DFT results

Task: estimate the r²SCAN ΔSCF on HSE06 geometries result for an O atom (bonded to 3 Al at 1.77 to 1.80 Å; 2.7 Å from the defect's centre; 1.5 Å into the amorphous Al2O3 from the interface) at an O vacancy with added N (charge +1; 0.1 Å into the amorphous InGaZnO4 from the interface) in a stack of a-Al2O3 on a-InGaZnO4 (remark: atoms' shifts narrowly missed their lab check; one small model of the interface; includes a wider rearrangement of the stack; the band offset between the layers probably has the wrong sign).
Answer: ΔBE(O 1s) vs. the interior mean of defect-free amorphous InGaZnO4 1.83 eV

Q: What does PBEsol ΔSCF on r²SCAN geometries give for a H–H defect pair (H_i–H_i) in 2H-tungsten diselenide in #194 (2H polytype, at the measured lattice, charge 0, atom: W with 6 Se at 2.50 to 2.53 Å, 4.9 Å from the defect) (remark: such values missed their lab check, which had only other elements)?
A: The W 4f core-level shift relative to the perfect crystal is -0.03 eV.

Task: estimate the rev-vdW-DF2//r²SCAN+rVV10 result for the reaction H2(g) + Cl* → H* + HCl(g) (exchange with a surface group; the two bonds swap partners) at a surface Ge atom on chlorine-passivated germanium (110) surface (1.36 nm² supercell) (remark: not checked against measurements; includes the strain of a crowded layer).
Answer: E_ads before reaction (negative = bound) -0.15 eV, reaction energy from separated reactants to separated products 0.11 eV, reaction energy excluding product desorption (separated reactants to adsorbed products) -0.06 eV and energy cost of desorbing the gaseous product from the surface 0.17 eV

Task: estimate the RPBE//rev-vdW-DF2 result for the reaction Al(CH3)F2* → AlF2* + CH3* on Al/Ir-terminated IrAl(110) (remark: this method puts whole depositions too far uphill).
Answer: ΔrE for separately adsorbed species -0.04 eV

Task: estimate the r²SCAN+rVV10 result for wurtzite AlN with 2.08% Hf on the cation sublattice and 2.08% C on the anion sublattice (fully relaxed, single Al47HfCN47 SQS, single domain) (remark: this method missed its lab check).
Answer: piezoelectric strain coefficient d33 6.1 pm/V, piezoelectric strain coefficient d31 -2.4 pm/V, piezoelectric strain coefficient d15 -2.4 pm/V and d33,f with in-plane substrate clamping, along c 4.70 pm/V

Task: estimate the optB88-vdW//rev-vdW-DF2 result for Al(Me-amd)I2* → AlI2* + Me-amd* on Al/Ni-terminated NiAl(110) (Me-amd: N,N'-dimethylacetamidinate) (remark: the same calculation in rev-vdW-DF2 missed its lab check).
Answer: activation barrier relative to the adsorbed reactant 0.39 eV and transition-state energy referenced to the vapor-phase reactant -1.44 eV

Q: What does ωB97M-V//ωB97X-D3(BJ) give for the gas-phase reaction Hf(N(CH3)2)3Cp + Si(NH2)4 → Hf(NHSi(NH2)3)(N(CH3)2)3 + CpH (second reactant: a molecular model of an amino group; surface modeled: silicon nitride) (remark: another of the model's groups binds in the highest saddle, which may lie too low)?
A: The Eckart-barrier tunneling enhancement factor at the highest saddle point at 100 °C is 3.7, the Eckart-barrier tunneling enhancement factor at the highest saddle point at 200 °C is 2.2, the Eckart-barrier tunneling enhancement factor at the highest saddle point at 300 °C is 1.7 and the Eckart-barrier tunneling enhancement factor at the highest saddle point at 400 °C is 1.5.

Task: estimate the r2SCAN result for an O atom (bonded to 2 In and 1 Ga at 1.82 to 2.23 Å) in amorphous multicomponent oxide with In, Ga and Zn cations in a mole ratio of 2:1:1 (pristine, quenched model 1) (remark: such values missed their lab check; a learned potential made the glass).
Answer: ¹⁷O quadrupole coupling C_Q (eQV_zz/h) 4.41 MHz and electric-field-gradient (EFG) asymmetry η 0.50

Task: estimate the transition-state theory on HSE06-D3(BJ)//r²SCAN+rVV10 result for the reaction OH* + SiMe3(NHSiMe3) → hmds* + H2O (SiMe3(NHSiMe3) = hexamethyldisilazane) on amorphous HfO2 surface with an OH density of 6.7 nm⁻² (1.19 nm² surface unit cell, gas-phase pressure of 10 Pa) (remark: r2SCAN+rVV10 missed its lab check on sticking probabilities; one patch of a glass that a learned potential made; with estimated vibrations).
Answer: log10 k_fwd (k_fwd in s⁻¹, adsorbed reactant) at 250 °C 0.6

Task: estimate the r²SCAN ΔSCF on r²SCAN+rVV10 geometries result for a C atom (in C2H7HfO3Zn; bonded to 3 H and C) of the adsorbed product of the step Hf-O-H* + ZnEt2 → Hf-O-ZnEt* + C2H6 (earlier: HfCl4 binds at O-H and loses Cl as HCl, then H2O replaces the grafted group's Cl with OH, releasing HCl (three times)) on low-cristobalite SiO2 (101) facet terminated by single silanols at 4.9/nm² (surface coverage 0.61 nm⁻²) (remark: not checked against measurements; the product may have lower forms).
Answer: core-level C 1s binding-energy shift (relative to C bonded to 3 H and C in gaseous ZnEt2) -0.30 eV, initial-state part of the C 1s shift (relative to C bonded to 3 H and C in gaseous ZnEt2) 0.45 eV and final-state (screening) part of the C 1s shift (relative to C bonded to 3 H and C in gaseous ZnEt2) -0.75 eV

Q: What does DD-PBE0 on HSE06 geometries give for a Zn–H defect pair (Zn_In–H_i) in bixbyite indium(III) oxide (charge +1, spin 1/2, on the In site with 6 O at a mean 2.19 Å, about C1 symmetry, nucleus: H with 1 O at 0.98 Å, part of the defect, 5.14 Å from the atom with the most spin)?
A: The ¹H Fermi contact coupling is -0.08 MHz, the ¹H anisotropic hyperfine constant b (A∥ = a + 2b) is 0.54 MHz and the integrated spin magnetization in the atom's Voronoi volume is 0.000 electrons.

Task: estimate the DD-PBE0 on r²SCAN geometries result for Ru dissolved interstitially in a-SiCN:H with 21% H (q = 0, average of the lowest-energy sites of the cells) (remark: not checked against measurements; the glass is a bond-switching model; the guest binds to a flaw of the glass in some cells; the glass settled further in some cells).
Answer: solution energy relative to a free Ru atom -5.64 eV